AuIn2 in Fm-3m, Mg substituting for In, 1 in 16
functional: r2SCAN
remark: doubtful
electronic DOS in a window of about ±0.4 eV centered on the Fermi energy: 0.298 states/eV per atom

PdCuBr6 in C2/m, sheet, 1 layer
functional: HSE06+D3(BJ)
largest single-site spin moment (m_max): 0.576 μB

(001)-oriented CoTeO3 surface in Pnma, no. 62, d_slab = 10.5 Å
functional: HISS
remark: not the ground state
CBM depth below vacuum: 2.26 eV

ordered PtSe1.5Te0.5 in Pm, no. 6, sheet, N = 2 layers
functional: HSE12s
remark: doubtful: this k-mesh is coarse for a metal
ionization potential (IP): 4.60 eV

(010)-oriented Ag5Cu4 surface in Fmm2, no. 42, d_slab = 5.9 Å
functional: HSE06
calculated E_g: 0.00 eV

LaYCu4O8 in I-4, no. 82
functional: MACE-MPA-0 (machine-learned potential)
bulk modulus B_0: 144 GPa

Zr3Zn4In2 in C2/m, (010) surface, 4.4 Å film
functional: PBEsol
electronic DOS in a window of about ±0.2 eV centered on the Fermi energy: 1.011 states/eV per atom

L12 TiPd3 in Pm-3m, no. 221, Mn substituting for Ti, 1/8 substitution
functional: MS-PBEl
remark: doubtful: it includes the strain energy of another functional's geometry
substitution energy: 0.83 eV

TlGeSbBr6 in P312
functional: PBEsol
calculated E_g: 1.79 eV

Na3FeSiCO7 in P2_1/m, no. 11
functional: PBEsol
remark: not the ground state
formation enthalpy: -1.94 eV/atom

In2Si2O7 in C2/m, Li substituting for Si, 1 in 6
functional: HSE06
calculated width of the largest electronic gap close to E_F: 1.717 eV
calculated energy gap between occupied and unoccupied states: 1.280 eV
net μ_spin per cell: 3 μB
largest single-site spin moment (m_max): 0.776 μB

(110)-oriented Ti4Ru5Sn surface in P4/mmm, no. 123, d_slab = 6.5 Å
functional: HISS
work function Φ: 4.68 eV

AuAg12Sn3 in Amm2, no. 38, Ga substituting for Sn (site 1 of 2), 1/6 substitution
functional: WC
remark: doubtful: it includes the strain energy of another functional's geometry
substitution energy: -0.01 eV

UNi4In in F-43m, Ge substituting for In, 1 in 4
functional: LDA
remark: doubtful
net μ_spin per cell: 0.005 μB

(110)-oriented InSnI3 surface in C2/m, no. 12, d_slab = 17.2 Å
functional: r2SCAN+rVV10
remark: doubtful: it includes the strain energy of another functional's geometry
surface energy σ: 0.19 J/m²

(11-20)-oriented TaVB4 surface in P6/mmm, no. 191, d_slab = 7.6 Å
functional: optPBE-vdW
calculated E_g: 0.00 eV

TaSi2 in P3112, Fe substituting for Ta, 1 in 9
functional: SCAN+rVV10
remark: doubtful: it includes the strain energy of another functional's geometry
substitution energy: 1.88 eV

ilmenite-type CuVO3 in R-3, Ti substituting for Cu, 1 in 8
functional: HSE06
net μ_spin per cell: 3 μB
largest single-site spin moment (m_max): 0.824 μB

NaMgCuF6 in P312, (11-20) surface, 5.1 Å film
functional: HSE06
remark: doubtful: the run may have ended in a false, metastable or unconverged electronic or spin state
calculated E_g: 2.51 eV

(100)-oriented ordered Zr0.75Ti0.25N surface in I4/mmm, no. 139, d_slab = 4.5 Å
functional: HSE06
work function Φ: 2.35 eV

BaPt2Cu2Au in Cccm, no. 66
functional: HSE06
calculated E_g: 0.00 eV

Zr2ZnAl in I4/mmm, no. 139
functional: r2SCAN+SOC
formation enthalpy: -0.39 eV/atom

Cd2Zn4S3Te3 in P3m1, Hg substituting for Cd (next to 3 S and 1 Te), 1 in 8
functional: HSE06
unit cell dimension a: 4.192 Å
c: 20.69 Å
average bond length at the dopant site (4 nearest neighbors): 2.636 Å
change in average atomic volume: 0.060 %

SnSTe in C2, no. 5, neutral H interstitial defect, 24-atom supercell, elemental reference states
functional: r2SCAN
ΔE_f: 0.07 eV

(100)-oriented Pd7InGe2 surface in I4/mmm, no. 139, d_slab = 4.0 Å
functional: PBEsol
surface energy σ: 1.52 J/m²

CaIrGa4 in Pmma, (001) surface, 20.7 Å film
functional: PBEsol
electronic DOS in a window of about ±0.2 eV centered on the Fermi energy: 0.349 states/eV per atom

ordered WS0.25Te1.75 in P3m1, no. 156, I substituting for Te (site 1 of 7), 1/28 substitution
functional: r2SCAN
remark: doubtful: it includes the strain energy of another functional's geometry
substitution energy: 0.99 eV

Ni6GaAl5 in Cmmm, no. 65, neutral Ga-on-Ni antisite (next to 6 Al and 2 Ga), 36-atom supercell, elemental reference states
functional: optPBE-vdW
remark: doubtful: it includes the strain energy of another functional's geometry
ΔE_f: 2.13 eV

RbKAuP in Amm2, no. 38, Si substituting for P (4-fold site), 1/8 substitution
functional: vdW-DF2
net μ_spin per cell: 1 μB
largest single-site spin moment (m_max): 0.381 μB

(0001)-oriented TaSn2 surface in P6_222, no. 180, d_slab = 7.4 Å
functional: PBEsol
surface energy σ: 1.46 J/m²

Mn3Si in Fm-3m, Bi substituting for Si, 12.5% Bi
functional: r2SCAN
remark: doubtful: the cells may be in different spin or electronic states, so their differences needn't come from the stated change
electronic DOS in a window of about ±0.4 eV centered on the Fermi energy: 0.578 states/eV per atom
spin polarization around the Fermi energy: 96.89 %
net μ_spin per cell: 9 μB
largest single-site spin moment (m_max): 3.299 μB

wurtzite CdTe
functional: PBEsol
elastic constant C44: 11.83 GPa
Poisson's ratio (Voigt–Reuss–Hill average): 0.351
v_L (polycrystal): 3.223 km/s
polycrystalline shear wave velocity: 1.543 km/s
elastic-constant Debye temperature T_D: 159.1 K
measured: CdTe (F-43m): Poisson's ratio 0.4, longitudinal speed of sound 3.08 km/s; CdTe (cubic, F-43m): Debye temperature 160 K; CdTe (zincblende, F-43m): transverse speed of sound 1.7 km/s (300 K)